## c-zirconia
GW (G0W0@PBEsol) results
calculated bandgap energy: 4.77 eV
expt.: band gap 5.8 eV (cubic fluorite, indirect)

## Ti3Mo3Co7 (space group R3m), -1.5% biaxial strain in the (11-20) plane
MACE-MPA-0 (machine-learned potential) results
strain energy Es: 5.181 meV per atom
average in-plane normal stress (+ tensile, − compressive): -4.407 GPa

## SnP (space group I4mm)
PET-MAD-S 1.6 (machine-learned potential) results
Debye temperature from elastic constants: 305.6 K

## ordered Mg0.5Zn0.5O (space group Cm, #8), +1.5% biaxial strain in the (001) plane
PBEsol results
harmonic mean of the directional hole effective masses: 0.835 m_e
strain energy Es: 2.812 meV per atom
average in-plane normal stress (+ tensile, − compressive): 2.610 GPa